* Al2CS (space group R3m), As substituting for C, under -2% of biaxial strain in the (0001) plane (on the ordered crystal's own axes), 1 in 7: DFT-r2SCAN (remark: doubtful) total spin magnetic moment of the cell 0.005 μB, largest single-site spin moment (m_max) 0.000 μB